First-principles data

Formula; Case; Method; Remark; Result
Zr(CH2)(CH3)Cp2 adsorbed on Si-terminated ZrSi2(021) (axes c < a < b); -; rev-vdW-DF2; this method missed its lab check; formation energy (against Zr(s), CH4(g) and H2(g)) 9.31 eV
β-Si3N4(0001) surface terminated with 6.0 OH nm⁻² and 6.0 NH nm⁻²; reaction O-H* + HfCp2Me2 → O-Hf(C5H5)Me2* + CpH (HfCp2Me2 = bis(cyclopentadienyl)dimethylhafnium), 1.50 nm² periodic slab, gas held at 10 Pa; transition-state theory on ωB97M-V//r2SCAN+rVV10; "r2SCAN+rVV10 missed its lab check on sticking probabilities; the slab has a lower form; with estimated vibrations"; log10 of the rate constant of the reaction from the adsorbed state in s⁻¹ (250 °C) -4.9
electron-attachment-induced cleavage of vapor-phase AlBrI into neutral AlBr and the atomic iodine anion; -; ωB97M-V//ωB97X-D3(BJ); not checked against measurements; thermochemical threshold energy at 0 K -1.56 eV
reaction [Mn(HO2)(H2O)5]²⁺ ⇌ [Mn(O2)(H2O)4]⁺ + H2O + H⁺ in aqueous solution; ligand, in any protonation state: peroxide; PBE0-D3(BJ)/SMD//B3LYP-D4 with no outer waters and a literature proton hydration energy; "the same calculation in ωB97M-V/SMD missed its lab check; the method's mean absolute error on like measurements is 4.1 log units; spin-contaminated"; pKa at 25 °C -3.5
amorphous In-Ga-Zn oxide (In:Ga:Zn = 4:2:3); "Zn atom (bonded to 4 O; 2.45 Å from the defect) at interstitial H (charge -1; as H on metal; nearest metals Zn at 1.7 Å, In at 2.0 Å, Zn at 2.4 Å, Ga at 3.2 Å and In at 3.2 Å)"; HSE06 on r2SCAN geometries; "such values missed their lab check; a learned potential made the glass; usually not the lowest form at this charge"; quadrupole coupling C_Q of ⁶⁷Zn 25.2 MHz
polar o-HfO2 with 6.25% of the cations replaced by In and 1.56% of the O sites left vacant as compensation; ε_biax = +2%, (001) film, one Hf30In2O63 SQS, monodomain, axes: 1 long, 3 along P (P = 0 in fluorite); DFT (r2SCAN); not checked against measurements; "elastic constant C11 221 GPa; elastic constant C22 368 GPa; elastic constant C33 367 GPa; elastic constant C23 110 GPa; elastic constant C13 63 GPa; elastic constant C12 68 GPa"
gas-phase EI fragmentation ZrHCl3 + e⁻ → [ZrCl3]⁺ + H + 2e⁻; -; CCSD(T)//ωB97X-D3(BJ); not checked against measurements; thermochemical threshold energy at 0 K 10.81 eV
GeH4 adsorbed on 4H-SiC(0001) with monolayer OH termination of the top Si atoms; undissociated, 1.02 molecules/nm²; rev-vdW-DF2//r2SCAN+rVV10; "not checked against measurements; an idealized termination"; adsorption energy (negative if bound) -0.18 eV
hydroxylated monoclinic ZrO2(-111), with 4.5 bridging OH per nm²; (dimethylamino)trimethylsilane adsorbed, 1.33 nm² cell; r2SCAN+rVV10; "not checked against measurements; includes a rearrangement of the surface"; molecular adsorption energy (negative if bound) -1.12 eV
aqueous Zr-O scission with H2O2 as the etching species (no O-O cleavage, Zr(OH)3-OZr(OH)3 cluster for ZrO2); with 3 extra explicit water molecules and 1 M etchant, route where the new group first attaches to the metal; ωB97M-V/SMD//B3LYP-D4; "this method missed its lab check; the change with temperature is unreliable; the metal has fewer neighbors than in many solids, so may react far more easily than its film; the metal may hold too few waters; ωB97M-V's barriers on metals are below measured ones; forms with a further bridge, which can be much lower, were left out"; "Gibbs energy barrier at 80 °C (largest rise from the reactants or any minimum reached first) 58.7 kJ/mol; log10 of the Eyring rate per bond in s⁻¹ (80 °C, 1 mol/L of etchant) 4.2"
Si0.5Ge0.5(100)-(2×1), with one H on each dimer atom versus amorphous SiO2 with 4.1 OH per nm²; initial uptake of SiH4 with no inhibitor, precursor at 10 Pa; transition-state theory on HSE06-D3(BJ)//r2SCAN+rVV10 (no better than guessing on published processes); "r2SCAN+rVV10 missed its lab check on sticking probabilities; first steps on ideal surfaces, not a film's selectivity; one patch of a glass that a learned potential made; the slab has a lower form; this approach missed its lab check on selectivity"; "log10 of the uptake rate on H-terminated SiGe over that on SiO2 (400 °C) -3.1; log10 of the uptake rate on H-terminated SiGe over that on SiO2 (500 °C) -2.5; log10 of the uptake rate on H-terminated SiGe over that on SiO2 (600 °C) -2.0"
a single H adatom on Ag(111); -; transition-state theory on r2SCAN+rVV10; "this method missed its lab check on barriers; only a scale, as the barrier is under 3 kT"; "rate per path of hopping in the easiest direction (250 °C) 1.1e+12 s⁻¹; rate per path of hopping in the easiest direction (400 °C) 1.9e+12 s⁻¹"
dried a-SiO2 slab with a free OH coverage of 1.4 nm⁻² and strained Si exposed at the surface; "surface Si atom (bonded to 4 O, and to O of the adsorbate; 1.5 Å below the adsorbate-free surface's top heavy atom) beside intact adsorbed butanal, surface coverage 0.69 nm⁻²"; HSE06 ΔSCF on r2SCAN+rVV10 geometries; "its lab check passed, but had no case like this; one small patch, and a learned potential made the glass; the surface is metastable, as it has a lower form; at best metastable, as a reacted form is lower"; "core-level Si 2p3/2 binding energy (from the vacuum level of the adsorbate-free surface, calibrated to one measured line) 109.62 eV; core-level Si 2p3/2 binding-energy shift (relative to the substrate's own line) 0.77 eV"
gas-phase reaction SeH(OtBu) → SeH + OtBu; -; a collision-limit estimate on PBE0-D3(BJ); not checked against measurements; "log10 of an upper bound on the high-pressure rate constant in s⁻¹ (200 °C) -5.3; log10 of an upper bound on the high-pressure rate constant in s⁻¹ (300 °C) -1.3; log10 of an upper bound on the high-pressure rate constant in s⁻¹ (400 °C) 1.5"
interstitial Cu in amorphous TaB2; largest interstitial voids as initial sites, relaxed, arithmetic mean over sites; DFT (r2SCAN); a learned potential made the glass; "Bader charge of Cu (at the easiest hop's saddle) -0.15 e; Bader volume of Cu (at the easiest hop's saddle) 11.5 Å³; magnetic moment of Cu (at the easiest hop's saddle) 0.0 μB; distance from Cu to its nearest atom (at the easiest hop's saddle) 1.97 Å"
dissociation of adsorbed Mo(NH2)(PF3)3 into adsorbed Mo(NH)(PF3)3 and H on Mo/N-terminated β-Mo2N(001); -; optB88-vdW//rev-vdW-DF2; this method puts whole depositions too far uphill; reaction energy (each species adsorbed separately) 0.39 eV